According to r2SCAN+U, orthorhombic perovskite MnNaF$_{3}$ has a density of states effective mass for electrons of 0.54 m0, an effective density of states in the conduction band at 300 K of 9.9e+18 cm⁻³, a separation between the lowest conduction band and the next one of the same spin of 1.67 eV, a m$_{h}$* of 14 m0, a hole DOS mass m$_{dh}$ of 15 m0 and an effective density of states at the valence band edge at 300 K of 1.4e+21 cm⁻³.

According to r2SCAN meta-GGA, X2-Lu$_{2}$SiO$_{5}$ (space group #15) has a density of states effective mass for electrons of 0.47 m0, an effective density of states in the conduction band at 300 K of 8.2e+18 cm⁻³, an energy of the next conduction band above the lowest one of 0.96 eV, a m$_{h}$* of 4.0 m0, a hole DOS mass m$_{dh}$ of 9.7 m0 and an effective density of states at the valence band edge at 300 K of 7.5e+20 cm⁻³.